Formula	Space group	Method	Result
Ag2InBO4	I-4	DFT (LDA)	density of states within about 0.2 eV of the Fermi level 0.326 states/eV per atom
CdScInO4	Imma	DFT-PBEsol	mean electronic relative permittivity 4.717; long-wavelength refractive index (mean over directions) 2.172